Calculated properties

rhombohedral Pu3CrLi3S8 (R-3m) was studied in r²SCAN, where its Cr spin moment magnitude (with SOC) equals 2.78 μ_B.
Within r2SCAN+U, VW3(PO4)6 (P1) is found to have a V spin moment magnitude (with SOC) of 1.54 μ_B, a W spin moment magnitude (with SOC) of 0.43 μ_B and a net spin magnetisation including spin-orbit coupling of 4.87 μB per formula unit.
Within r2SCAN+U+rVV10, TlGe2VBr8 (P-3) is found to have a V spin moment magnitude (with SOC) of 1.84 μ_B.
tetragonal Cr2AcLaO8 (I-4m2) was studied in r2SCAN+U, where its Cr spin moment magnitude (with SOC) equals 0.76 μ_B.
trigonal HgK2Cs3F9 (P-3m1) was studied in r²SCAN, where its Hg spin moment magnitude (with SOC) equals 0.55 μ_B and its net spin magnetisation including spin-orbit coupling equals 1.96 μB per formula unit.
Within r2SCAN+rVV10, FrEuBr3 (Cmcm) is found to have a Eu spin moment magnitude (with SOC) of 6.86 μ_B and a net spin magnetisation including spin-orbit coupling of 6.98 μB per formula unit.
hexagonal PuRbTe2 (P63/mmc) was studied in r2SCAN+rVV10, where its Pu spin moment magnitude (with SOC) equals 4.79 μ_B and its net spin magnetisation including spin-orbit coupling equals 4.86 μB per formula unit.
Within r²SCAN, cubic Sn3Ce (Pm-3m) is found to have a Ce spin moment magnitude (with SOC) of 0.91 μ_B and a net spin magnetisation including spin-orbit coupling of 0.99 μB per formula unit.